formula, method, remark, dissociation energy at 0 K [eV]
the gas-phase dissociation Mo(CO)4(PMe3)⁺ → Mo(CO)3(PMe3) + CO⁺, ωB97M-V//ωB97X-D3(BJ), not checked against measurements; far from the other functionals, 8.81